DFT results

crystal	space group	system	theory	formation energy [eV/atom]
Cu2Mn3Te4	I-42m	-	r²SCAN+rVV10	-0.4
Cr5B4	P-4m2	spin-unpolarized	r2SCAN	-0.3
GaSnTaO6	P-1	-	r²SCAN+rVV10	-2.5
RuTiSrKO6	Pmmm	-	r2SCAN	-2.4
Ge2TaSe4	C2/m	-	r²SCAN+rVV10	-0.5
half-Heusler RuZrSb	-	-	r2SCAN	-0.7
Ba5CuC2O2	C2/m	-	r2SCAN	-1.1
OsMn4Tc3	Pm	-	r2SCAN	0.0